DFT results

We ran PBEsol on hexagonal Al1 In1 Mn6 Sn4 Zr1 in P-6m2, no. 187 and found that its magnetization M is 0.97 μB per atom.

When monoclinic Ga2 Mn3 Zn2 (100) in C2/m, no. 12 (t<sub>film</sub> = 9.0 Å) is calculated with PBEsol, the magnetization M is 1.15 μB per atom.